formula, space group, case, method, remark, result
fluorine interstitial in the subsurface region of Mo(111), -, "least tightly bound of 5 adsorbed F per cell (9.7 per nm²), incorporated at its most favorable site up to 2.15 Å into the slab, with the others kept on the surface", rev-vdW-DF2, "this method missed its lab check on pure metals; metastable, as a structure with another adatom moved lies lower", energy referenced to fluorine adsorbed on the surface 4.75 eV
"TaN(100) slab (cubic polymorph), initially bare, with F surface coverage of 7.8 atoms per square nanometre", -, "reaction F(g) → F(surface), cell area 0.77 nm²", RPBE//r2SCAN+rVV10, not checked against measurements; r2SCAN+rVV10's magnetism here may be an artefact; the starting surface has a lower form, mean energy of reaction for building up this coverage from zero -5.14 eV
Mo_n (n = 2) on bare rutile-phase TiO2(110), -, "lowest-energy structure found, unreacted with the surface", HSE06+D3(BJ)//r2SCAN+rVV10, the same calculation in r2SCAN+rVV10 missed its lab check; depends on the slab's thickness, binding energy per atom relative to free atoms (positive = bound) 3.13 eV
Na substituting for Ru in amorphous Ru50Zr50, -, avg. over sites, r2SCAN, not checked against measurements; a learned potential made the glass, substitutional defect formation energy (bulk Na and bulk Ru reservoirs) 2.49 eV
B/Ir(100) adlayer system with atomic B, -, A = 1.19 nm², RPBE//rev-vdW-DF2, -, "mean formation energy per adsorbate at 0.8 per nm², against BH3(g) and H2(g) -2.20 eV; mean formation energy per adsorbate at 2.5 per nm², against BH3(g) and H2(g) -2.19 eV; mean formation energy per adsorbate at 5.0 per nm², against BH3(g) and H2(g) -2.18 eV; mean formation energy per adsorbate at 7.6 per nm², against BH3(g) and H2(g) -2.05 eV"
cubic In2O3, -, "Ga–F complex (Ga_{In}–F_{i}), charge 0, spin 1/2, on the In site with 6 O at a mean 2.18 Å, about C1 symmetry, nucleus: In with 1 F at 2.14 Å and 6 O at 2.15 to 2.27 Å, 2.24 Å from the atom with the most spin", HSE06, -, CQ(¹¹⁵In) -103 MHz; EFG asymmetry (Vxx − Vyy)/Vzz 0.81; spin density integrated over the atom's Voronoi cell -0.004 electrons; s contribution to the site's PAW-sphere spin magnetisation -0.002 electrons; site-projected net spin of p character (PAW sphere) -0.004 electrons; d-orbital spin population in the atom's PAW sphere -0.001 electrons
bare Al(111), -, "ordered monolayer of the sulfonic acid C10H5F17O3S (R-SO3H → RSO3* + ½ H2, R = 1H,1H,2H,2H-perfluorodecyl)", BEEF-vdW on rev-vdW-DF2 geometries, "not checked against measurements; a thicker slab binds a little more weakly; a small difference, which magnifies errors", differential reaction energy per molecule from 2.42 to 2.90 molecules/nm² (negative = favorable) -3.0 eV; differential reaction energy per molecule from 2.90 to 3.63 molecules/nm² (negative = favorable) -3.6 eV
In3AlAs4, P-43m, "Ag on the Al site (AgAl), alloy with ordered site occupancies", r2SCAN+rVV10 with HSE06 band edges, such peaks were too low in GaN, peak photon energy emitted if hole capture by the -2 charge state is radiative 0.46 eV